Calculated properties

wurtzite ZnO [P63mc], Mg on Zn's site next to Sn on Zn's site, charge +1, spin 1/2, about Cs symmetry, nucleus: Zn with 4 O at 1.94 to 2.04 Å, 3.31 Å from the atom with the most spin, mean of 2 alike; DD-PBE0 on HSE06 geometries (remark: probably depends on the cell's size; the isotropic part lacks core polarization); isotropic hyperfine coupling constant of ⁶⁷Zn: 18.4 MHz; Zn-67 anisotropic HFCC A_dip (A∥ = A_iso + 2A_dip): 0.26 MHz